Computed values

Compound & Space group & Case & Method & Remark & Result \\
\hline
Na$_{2}$SbF$_{5}$ & No. 19 & - & DFT (r2SCAN) & - & longitudinal piezoelectric e constant maximised over direction 0.08 C/m²; piezoelectric coefficient d$_{33}$ maximized over crystal orientation 2.8 pC/N; largest shear component of the piezoelectric strain tensor 6.9 pC/N; magnitude of d$_{h}$ 0.0 pC/N; maximum longitudinal piezoelectric voltage coefficient 51.5 mV m/N; maximum thickness-mode electromechanical coupling coefficient k_t² 0.3 % \\
Sr2CaRhO6 & P21/c & at 300 K & DFT (r2SCAN) & - & lattice thermal conductivity along the a axis 2.3 W/mK; phonon thermal conductivity along b 2.2 W/mK; phonon thermal conductivity parallel to c 2.6 W/mK \\
rubidium samarium oxide RbSmO$_{2}$ & No. 166 & - & DFT (r2SCAN) & - & upper limit of the phonon spectrum 498 1/cm; frequency of the uppermost LO branch as q → 0 491 1/cm; DOS-weighted average phonon frequency ω$_{av}$ 227 1/cm; equivalent Debye temperature for the first phonon frequency moment 435 K; largest gap in the vibrational density of states (VDOS) 17 1/cm; zero-point vibrational energy (ZPVE) 42.1 meV per atom \\
Mg3CdTe4 & P-4m2 & - & r2SCAN+rVV10 & - & lattice vibrational free energy at 50 K 26 meV per atom; lattice vibrational free energy at 100 K 19 meV per atom; lattice vibrational free energy at 200 K -6 meV per atom; lattice vibrational free energy at 298 K -43 meV per atom; lattice vibrational free energy at 600 K -198 meV per atom; lattice vibrational free energy at 1000 K -464 meV per atom \\
magnesium gallium oxide MgGa$_{4}$O$_{7}$ & No. 15 & at a temperature of 600 K & DFT (r2SCAN) & - & lattice thermal conductivity along the a axis 3.0 W/mK; phonon thermal conductivity along b 2.4 W/mK; phonon thermal conductivity parallel to c 4.4 W/mK \\
Sr$_{3}$Bi$_{2}$ intermetallic & No. 148 & at a temperature of 300 K & r2SCAN+rVV10 & - & frequency at which the normalised accumulated lattice thermal conductivity reaches 50% 25 1/cm; frequency at which the normalised accumulated lattice thermal conductivity reaches 90% 68 1/cm \\
BaAg$_{2}$SiSe$_{2}$S$_{2}$ & No. 5 & - & r2SCAN+rVV10 and r2SCAN & - & wavenumber ν̃ of the most intense IR line 474 1/cm; infrared intensity I$_{IR}$ of the strongest IR-active phonon 530 km/mol; summed IR intensity ΣI_IR 2138 km/mol; maximum polar-mode LO frequency ω$_{LO}$ 534 1/cm \\
rubidium telluride Rb$_{2}$Te$_{2}$ & No. 55 & - & r2SCAN+rVV10 & - & Rb-projected ⟨ω$_{ph}$⟩ 72 1/cm; Te-projected ⟨ω$_{ph}$⟩ 79 1/cm \\
Na2Zn2Si2O7 & Ama2 & holes & HSE06 + SOC & - & Seebeck coefficient S at T = 600 K and doping concentration 1e+18 cm⁻³ 806 μV/K; Seebeck coefficient S at T = 600 K and doping concentration 1e+19 cm⁻³ 608 μV/K; Seebeck coefficient S at T = 600 K and doping concentration 1e+20 cm⁻³ 410 μV/K; Seebeck coefficient S at T = 600 K and doping concentration 1e+21 cm⁻³ 211 μV/K \\
CaNi$_{2}$Fe(PO$_{4}$)$_{3}$ & No. 74 & - & r2SCAN+U & - & √⟨u²⟩ per Cartesian component for Ca at 298 K 0.110 Å; √⟨u²⟩ per Cartesian component for Ni at 298 K 0.069 Å; √⟨u²⟩ per Cartesian component for Fe at 298 K 0.065 Å; √⟨u²⟩ per Cartesian component for P at 298 K 0.063 Å; √⟨u²⟩ per Cartesian component for O at 298 K 0.082 Å \\
BaSbAsO6 & P312 & - & DFT (r2SCAN) & - & constant-volume specific heat (Cv, 298 K) 0.381 J/(g K) \\
anti-NiAs-type NbN & - & mobile holes (h⁺) & r2SCAN + SOC & The undoped crystal's own electrons and holes change the coefficient by 10 μV/K or more up to 10²¹ per cm³ at 300 K, up to 10²¹ at 600 K and up to 10²¹ at 900 K, and the second set's often at heavier doping and lower temperature too. Those values hang on the overlap, and on giving electrons and holes the same relaxation time. r2SCAN can close a real gap. HSE06 gives these bands no gap & Seebeck coefficient S at T = 600 K and doping concentration 1e+18 cm⁻³ 12 μV/K; Seebeck coefficient S at T = 600 K and doping concentration 1e+19 cm⁻³ 12 μV/K; Seebeck coefficient S at T = 600 K and doping concentration 1e+20 cm⁻³ 12 μV/K; Seebeck coefficient S at T = 600 K and doping concentration 1e+21 cm⁻³ 14 μV/K \\
gallium selenide Ga$_{7}$Se$_{10}$ & No. 155 & mobile holes (h⁺) & hybrid DFT (HSE06) & The holes are so heavy that they may hop rather than move in bands, which the calculation assumes & Seebeck coefficient S at T = 900 K and doping concentration 1e+18 cm⁻³ 752 μV/K; Seebeck coefficient S at T = 900 K and doping concentration 1e+19 cm⁻³ 554 μV/K; Seebeck coefficient S at T = 900 K and doping concentration 1e+20 cm⁻³ 355 μV/K; Seebeck coefficient S at T = 900 K and doping concentration 1e+21 cm⁻³ 163 μV/K \\
AsSe$_{2}$ & No. 5 & - & r2SCAN and r2SCAN+rVV10 & signs depend on the cell's orientation & Pockels tensor component r$_{22}$ (electronic part) 7.91 pm/V; Pockels tensor component r$_{12}$ (electronic part) -1.09 pm/V; Pockels tensor component r$_{32}$ (electronic part) 0.44 pm/V; Pockels tensor component r$_{43}$ (electronic part) 0.28 pm/V; Pockels tensor component r$_{52}$ (electronic part) 0.42 pm/V; Pockels tensor component r$_{41}$ (electronic part) 0.48 pm/V \\
strontium zirconium nitride SrZr$_{4}$N$_{6}$ & No. 63 & at a temperature of 600 K & DFT (r2SCAN) & - & intragrain lattice thermal conductivity along a for a grain size of 100 nm 7.0 W/mK; b-axis κ$_{ph}$ within one 100 nm crystallite 3.7 W/mK; phonon thermal conductivity in the c direction inside one 100 nm grain 2.5 W/mK \\
Ag3NbTe2Se2 & Cmm2 & - & r2SCAN+rVV10 and r2SCAN & - & Frohlich constant for electrons 0.296; polaron binding energy for electrons 5.5 meV; electron polaron effective mass 1.1 m_0; Frohlich coupling strength for holes 0.202; stabilisation energy of the hole polaron 3.7 meV; hole polaron effective mass 0.50 m_0 \\
chalcopyrite Ga$_{2}$AsP & - & - & DFT (r2SCAN) & - & Fröhlich effective mass for holes 0.45 m_0; Fröhlich-model mass m* of conduction electrons 0.093 m_0 \\
strontium aluminum arsenide Sr$_{3}$AlAs$_{3}$ & No. 64 & - & r2SCAN + SOC & The undoped crystal's own electrons and holes change the coefficient by 10 μV/K or more up to 10¹⁸ per cm³ at 900 K, and the second set's often at heavier doping and lower temperature too. Those values hang on the gap, and on giving electrons and holes the same relaxation time. r2SCAN usually makes a gap too narrow. HSE06 gives these bands a gap of 1.52 eV & intrinsic thermopower at 600 K with a scattering rate proportional to the density of states -893 μV/K; intrinsic thermopower at 900 K with a scattering rate proportional to the density of states -648 μV/K \\
rhombohedral Al$_{4}$C$_{3}$ & - & - & DFT (r2SCAN) & - & √⟨u²⟩ per Cartesian component for Al at 298 K 0.063 Å; √⟨u²⟩ per Cartesian component for C at 298 K 0.062 Å \\
spinel MgSc$_{2}$Te$_{4}$ & - & - & r2SCAN+rVV10 & - & hull distance 8 meV per atom; crystal binding energy relative to isolated atoms 4.21 eV atom⁻¹; volumetric mass density 4.74 g/cm^3; SOC-corrected formation energy -1.306 eV atom⁻¹ \\
La$_{2}$CuZnAs$_{2}$O$_{2}$ & No. 115 & at a temperature of 300 K & DFT (r2SCAN) & - & cubic anharmonic force as a percentage of the harmonic force at classical thermal displacements 18; four-phonon share of heat-carrying phonon scattering in per cent 13; coherence contribution to lattice thermal conductivity in percent 2 \\
barium tin antimonide Ba$_{4}$SnSb$_{4}$ & No. 137 & at a temperature of 600 K & r2SCAN+rVV10 & - & frequency at which the normalised accumulated lattice thermal conductivity reaches 50% 25 1/cm; frequency at which the normalised accumulated lattice thermal conductivity reaches 90% 67 1/cm \\
ZnInPS & R3m & - & DFT (r2SCAN) & - & NLO coefficient d$_{powder}$ 23.0 pm/V; largest nonlinear optical coefficient d with fundamental and second harmonic polarised in the same direction 46.3 pm/V; Miller δ 0.092 pm/V \\
Sr$_{4}$SbPO & No. 107 & - & r2SCAN and r2SCAN+rVV10 & - & largest linear electro-optic coefficient 1.70 pm/V; maximum n³r 30.3 pm/V; maximum n³r/ε with ε along the applied field 2.18 pm/V \\
SnGe2Si & I-42d & - & DFT (r2SCAN) & signs depend on the cell's orientation & optical-phonon contribution to the Pockels tensor element r$_{63}$ 0.14 pm/V; optical-phonon contribution to the Pockels tensor element r$_{41}$ 0.40 pm/V \\
BaB$_{4}$O$_{7}$ & No. 31 & - & DFT (r2SCAN) & - & NLO coefficient d$_{powder}$ 0.95 pm/V; largest nonlinear optical coefficient d with fundamental and second harmonic polarised in the same direction 1.87 pm/V; Miller δ 0.094 pm/V \\
Rb2O2H2SeCl4 & Cmc21 & - & DFT (r2SCAN) & without LO-TO splitting & top zone-centre optical mode 3804 1/cm \\
calcium titanium oxide Ca$_{2}$TiO$_{4}$ & No. 70 & - & DFT (r2SCAN) & - & high-frequency dielectric constant ε$_{∞}$ 3.39; lattice contribution to the static dielectric constant 6.57; n 1.84; n$_{max}$ − n$_{min}$ 0.057; normal-incidence reflectance below the band gap 0.088; electronic part of the polarisability (α$_{el}$) 10.6 Å³ per formula unit \\
Cu2CdSiSe2S2 & C2 & at 300 K & DFT (r2SCAN) & - & median free path ℓ of the phonons that carry heat 120 nm; median phonon group velocity (heat-carrying modes) 2.3 km s⁻¹; median lifetime of heat-carrying phonons 46 ps \\
silver zinc aluminum selenide AgZn$_{2}$AlSe$_{4}$ & No. 121 & - & DFT (r2SCAN) & - & elastic stiffness constant C$_{11}$ 83.7 GPa; elastic stiffness constant C$_{12}$ 52.0 GPa; elastic stiffness constant C$_{13}$ 53.3 GPa; elastic stiffness constant C$_{33}$ 81.0 GPa; elastic stiffness constant C$_{44}$ 32.5 GPa; elastic stiffness constant C$_{66}$ 33.2 GPa \\
AgGa5Te8 & C2 & - & HSE06 + SOC & - & intrinsic σ/τ at 300 K 1.5e-05 ×10¹⁸ per Ω m s; intrinsic σ/τ at 600 K 0.011 ×10¹⁸ per Ω m s; intrinsic σ/τ at 900 K 0.14 ×10¹⁸ per Ω m s \\
Ba2LaAlS5 & Cmc21 & - & r2SCAN and r2SCAN+rVV10 & signs depend on the cell's orientation & Pockels tensor component r$_{23}$ (electronic part) -0.68 pm/V; Pockels tensor component r$_{42}$ (electronic part) -0.70 pm/V; Pockels tensor component r$_{33}$ (electronic part) -0.53 pm/V; Pockels tensor component r$_{13}$ (electronic part) 0.36 pm/V; Pockels tensor component r$_{51}$ (electronic part) 0.39 pm/V \\